Computed values

ωB97M-V/SMD//B3LYP-D4 run on the aqueous cleavage of the Si-Si bond of SiF3-SiH(SiH3)2 (a cluster model of silicon) by HF2⁻, 3 further explicit waters, etchant at 1 mol/L, associative path (remark: this method missed its lab check; the change with temperature is unreliable) finished: effective activation Gibbs energy at 80 °C (maximum rise above the lowest preceding minimum, reactants included) = 46.4 kJ mol⁻¹, log10 of the per-bond transition state theory rate in s⁻¹ at 80 °C in 1 M etchant = 6.0
ωB97M-V/SMD//B3LYP-D4 run on the aqueous cleavage of the Si-H bond of Si(OH)3-H by water (helped by NH3), 3 further explicit waters, etchant at 1 mol/L, associative path (remark: this method missed its lab check; the change with temperature is unreliable) finished: effective activation Gibbs energy at 80 °C (maximum rise above the lowest preceding minimum, reactants included) = 87.8 kJ mol⁻¹, log10 of the per-bond transition state theory rate in s⁻¹ at 80 °C in 1 M etchant = -0.1
ωB97M-V/SMD//B3LYP-D4 run on Zr–O bond scission in Zr(OH)F2-OZr(OH)3, a molecular model of ZrO2, via acidic hydrolysis with H3O⁺ in water, 3 further explicit waters, etchant at 1 mol/L, hydrolysis (remark: this method missed its lab check; the change with temperature is unreliable; the metal has fewer neighbors than in many solids, so may react far more easily than its film; the metal may hold too few waters; ωB97M-V's barriers on metals are below measured ones; forms with a further bridge, which can be much lower, were left out) finished: effective activation Gibbs energy at 80 °C (maximum rise above the lowest preceding minimum, reactants included) = 57.8 kJ mol⁻¹, log10 of the per-bond transition state theory rate in s⁻¹ at 80 °C in 1 M etchant = 4.3, effective activation Gibbs energy at 160 °C (maximum rise above the lowest preceding minimum, reactants included) = 59.0 kJ mol⁻¹, log10 of the per-bond transition state theory rate in s⁻¹ at 160 °C in 1 M etchant = 5.8
ωB97M-V/SMD//B3LYP-D4 run on aqueous SiF3-OSi(OH)3 + OH⁻ reaction (Si–O cleavage, SiO2 cluster model), 4 further explicit waters, etchant at 1 mol/L, associative path (remark: this method missed its lab check; the change with temperature is unreliable) finished: effective activation Gibbs energy at 80 °C (maximum rise above the lowest preceding minimum, reactants included) = 68.0 kJ mol⁻¹, log10 of the per-bond transition state theory rate in s⁻¹ at 80 °C in 1 M etchant = 2.8
ωB97M-V/SMD//B3LYP-D4 run on the aqueous cleavage of the Si-N bond of Si(OSiH3)3-NHSiH3 (a cluster model of silicon oxynitride) by two HF, 3 further explicit waters, etchant at 1 mol/L, its parts already together, associative path (remark: this method missed its lab check; the change with temperature is unreliable; ωB97M-V's Si-N barriers are far below those from measured etch rates) finished: effective activation Gibbs energy at 80 °C (maximum rise above the lowest preceding minimum, reactants included) = 57.5 kJ mol⁻¹, base-10 logarithm of the per-bond Eyring rate in s⁻¹ at 80 °C and a pre-associated etchant concentration of 1 mol L⁻¹ = 4.4
ωB97M-V/SMD//B3LYP-D4 run on the aqueous cleavage of the Si-Si bond of Si(SiH3)(OH)2-SiH3 (a cluster model of silicon) by HF, 4 further explicit waters, etchant at 1 mol/L, associative path (remark: this method missed its lab check; the change with temperature is unreliable) finished: effective activation Gibbs energy at 80 °C (maximum rise above the lowest preceding minimum, reactants included) = 79.0 kJ mol⁻¹, log10 of the per-bond transition state theory rate in s⁻¹ at 80 °C in 1 M etchant = 1.2
ωB97M-V/SMD//B3LYP-D4 run on aqueous oxidation of the Ge-Ge bond of Ge(OH)2-Ge on an edge of a ten-atom cage cut from germanium and capped with H, as on a (100) face (a cluster model of germanium) by peracetic acid, 3 further explicit waters, etchant at 1 mol/L, multistep oxidation (remark: this method missed its lab check; the change with temperature is unreliable; B3LYP-D4 and ωB97M-V disagree, so the saddle may be misplaced; probably too high, as this functional overestimates saddles with a long O-O bond; ωB97M-V's barriers for Ge and SiGe are far above those from measured etch rates) finished: effective activation Gibbs energy at 80 °C (maximum rise above the lowest preceding minimum, reactants included) = 109.9 kJ mol⁻¹, log10 of the per-bond transition state theory rate in s⁻¹ at 80 °C in 1 M etchant = -3.4
ωB97M-V/SMD//B3LYP-D4 run on Si–F bond-breaking reaction of Si(OH)3-F with water in the aqueous phase, 6 further explicit waters, in pure water, associative path (remark: this method missed its lab check; the change with temperature is unreliable) finished: effective activation Gibbs energy at 80 °C (maximum rise above the lowest preceding minimum, reactants included) = 79.5 kJ mol⁻¹, base-10 logarithm of the per-bond Eyring rate (s⁻¹) in neat water at 80 °C = 1.1, effective activation Gibbs energy at 160 °C (maximum rise above the lowest preceding minimum, reactants included) = 96.6 kJ mol⁻¹, base-10 logarithm of the per-bond Eyring rate (s⁻¹) in neat water at 160 °C = 1.3
ωB97M-V/SMD//B3LYP-D4 run on the aqueous cleavage of the Sn-O bond of Sn(OH)3-OSn(OH)3 (a cluster model of SnO2) by HO2⁻ (keeping its O-O bond), 3 further explicit waters, etchant at 1 mol/L, a path on which the metal first binds the new group (remark: this method missed its lab check; the change with temperature is unreliable; rough, as its top isn't a saddle; the metal has fewer neighbors than in many solids, so may react far more easily than its film; the metal may hold too few waters; ωB97M-V's barriers on metals are below measured ones; forms with a further bridge, which can be much lower, were left out) finished: effective activation Gibbs energy at 80 °C (maximum rise above the lowest preceding minimum, reactants included) = 45.2 kJ mol⁻¹, log10 of the per-bond transition state theory rate in s⁻¹ at 80 °C in 1 M etchant = 6.2
ωB97M-V/SMD//B3LYP-D4 run on cleavage of the Si-N bond in Si(OH)F2-NHSiH3 (Si3N4 cluster model) by aqueous F⁻ in the presence of NH4⁺, 3 further explicit waters, etchant at 1 mol/L, its parts already together, associative path (remark: this method missed its lab check; the change with temperature is unreliable; ωB97M-V's Si-N barriers are far below those from measured etch rates) finished: effective activation Gibbs energy at 80 °C (maximum rise above the lowest preceding minimum, reactants included) = 49.6 kJ mol⁻¹, base-10 logarithm of the per-bond Eyring rate in s⁻¹ at 80 °C and a pre-associated etchant concentration of 1 mol L⁻¹ = 5.5
ωB97M-V/SMD//B3LYP-D4 run on the aqueous cleavage of the Ge-Ge bond of Ge(GeH3)(OH)2-GeH3 (a cluster model of germanium) by HF, no further explicit waters, etchant at 1 mol/L, direct path with no adduct (remark: this method missed its lab check; the change with temperature is unreliable; ωB97M-V's barriers for Ge and SiGe are far above those from measured etch rates) finished: effective activation Gibbs energy at 80 °C (maximum rise above the lowest preceding minimum, reactants included) = 182.0 kJ mol⁻¹, log10 of the per-bond transition state theory rate in s⁻¹ at 80 °C in 1 M etchant = -14.1
ωB97M-V/SMD//B3LYP-D4 run on aqueous scission of the scandium–nitrogen bond in ScF2(H2O)-NHSc(OH)2(H2O) (a molecular model for ScN) by HF in the presence of H3O⁺, 3 further explicit waters, etchant at 1 mol/L, its parts already together, a path on which the metal first binds the new group (remark: this method missed its lab check; the change with temperature is unreliable; the metal has fewer neighbors than in many solids, so may react far more easily than its film; the metal may hold too few waters; ωB97M-V's barriers on metals are below measured ones; forms with a further bridge, which can be much lower, were left out) finished: effective activation Gibbs energy at 80 °C (maximum rise above the lowest preceding minimum, reactants included) = 59.7 kJ mol⁻¹, base-10 logarithm of the per-bond Eyring rate in s⁻¹ at 80 °C and a pre-associated etchant concentration of 1 mol L⁻¹ = 4.0
ωB97M-V/SMD//B3LYP-D4 run on the aqueous cleavage of the Si-N bond of Si(NH2)2F-N(SiH3)2 (a cluster model of silicon nitride) by OH⁻ with N(CH3)4⁺, 3 further explicit waters, etchant at 1 mol/L, its parts already together, associative path (remark: this method missed its lab check; the change with temperature is unreliable; ωB97M-V's Si-N barriers are far below those from measured etch rates) finished: effective activation Gibbs energy at 80 °C (maximum rise above the lowest preceding minimum, reactants included) = 53.5 kJ mol⁻¹, base-10 logarithm of the per-bond Eyring rate in s⁻¹ at 80 °C and a pre-associated etchant concentration of 1 mol L⁻¹ = 5.0
ωB97M-V/SMD//B3LYP-D4 run on Si-Si bond cleavage in SiF3-SiH2OH (a cluster model of silicon) by HF2⁻ in aqueous solution, 3 further explicit waters, etchant at 1 mol/L, associative path (remark: this method missed its lab check; the change with temperature is unreliable) finished: effective activation Gibbs energy at 80 °C (maximum rise above the lowest preceding minimum, reactants included) = 49.2 kJ mol⁻¹, log10 of the per-bond transition state theory rate in s⁻¹ at 80 °C in 1 M etchant = 5.6
ωB97M-V/SMD//B3LYP-D4 run on reaction in which H2O2 keeps its own O–O bond while splitting the Ti–O bond of Ti(OH)3–OSi(OH)3 (a cluster model of titanium silicate) in water, 3 further explicit waters, etchant at 1 mol/L, a path on which the metal first binds the new group (remark: this method missed its lab check; the change with temperature is unreliable; the metal has fewer neighbors than in many solids, so may react far more easily than its film; the metal may hold too few waters; ωB97M-V's barriers on metals are below measured ones; forms with a further bridge, which can be much lower, were left out) finished: effective activation Gibbs energy at 80 °C (maximum rise above the lowest preceding minimum, reactants included) = 41.8 kJ mol⁻¹, log10 of the per-bond transition state theory rate in s⁻¹ at 80 °C in 1 M etchant = 6.7
ωB97M-V/SMD//B3LYP-D4 run on the aqueous cleavage of the Si-Si bond of Si(SiH3)(OH)2-SiH3 (a cluster model of silicon) by HF2⁻, 2 further explicit waters, etchant at 1 mol/L, associative path (remark: this method missed its lab check; the change with temperature is unreliable) finished: effective activation Gibbs energy at 80 °C (maximum rise above the lowest preceding minimum, reactants included) = 61.3 kJ mol⁻¹, log10 of the per-bond transition state theory rate in s⁻¹ at 80 °C in 1 M etchant = 3.8
ωB97M-V/SMD//B3LYP-D4 run on aqueous Al(OH)F(H2O)-NHAl(OH)2(H2O) + OH⁻ reaction (Al–N cleavage, AlN cluster model), 3 further explicit waters, etchant at 1 mol/L, hydrolysis (remark: this method missed its lab check; the change with temperature is unreliable; the metal has fewer neighbors than in many solids, so may react far more easily than its film; the metal may hold too few waters; ωB97M-V's barriers on metals are below measured ones; forms with a further bridge, which can be much lower, were left out) finished: effective activation Gibbs energy at 80 °C (maximum rise above the lowest preceding minimum, reactants included) = 46.8 kJ mol⁻¹, log10 of the per-bond transition state theory rate in s⁻¹ at 80 °C in 1 M etchant = 5.9
ωB97M-V/SMD//B3LYP-D4 run on the aqueous cleavage of the Si-Si bond of SiH2(SiH3)-SiH3 (a cluster model of silicon) by HF2⁻, no further explicit waters, etchant at 1 mol/L, associative path (remark: this method missed its lab check; the change with temperature is unreliable; with so few waters the barrier may be far off) finished: effective activation Gibbs energy at 80 °C (maximum rise above the lowest preceding minimum, reactants included) = 79.5 kJ mol⁻¹, log10 of the per-bond transition state theory rate in s⁻¹ at 80 °C in 1 M etchant = 1.1
ωB97M-V/SMD//B3LYP-D4 run on aqueous oxidation of the Ge-Ge bond of Ge(OGeH3)2(GeH3)-GeH3 (a cluster model of germanium under its native oxide) by H2O2, 3 further explicit waters, etchant at 1 mol/L, multistep oxidation (remark: this method missed its lab check; the change with temperature is unreliable; ωB97M-V's barriers for Ge and SiGe are far above those from measured etch rates) finished: effective activation Gibbs energy at 80 °C (maximum rise above the lowest preceding minimum, reactants included) = 142.9 kJ mol⁻¹, log10 of the per-bond transition state theory rate in s⁻¹ at 80 °C in 1 M etchant = -8.3